r²SCAN, from the optical spectrum gives cubic Zr<sub>6</sub>In<sub>2</sub>N (Fm-3m, No. 225) an intraband plasma energy ħω_p of 1.97 eV.